Within PET-OMAD-S (machine-learned potential), Y₄Ge₂N (space group I4/mmm) (remark: without LO-TO splitting) is found to have a highest zone-center phonon of 492 cm-1.
Within HSE06, Cd2MnI2Cl4 (space group C2/m) is found to have a largest spin moment on one atom of 4.564 μB.
Within PBEsol+D3(BJ)-ATM+SOC, Fr2TlInI6 (space group Fm-3m) is found to have a bulk modulus of 19 GPa.
Within SevenNet-0 (machine-learned potential), TiSi₅Mo₂Ru₄ (space group I4/mmm) is found to have a volume of 13 Å³/atom.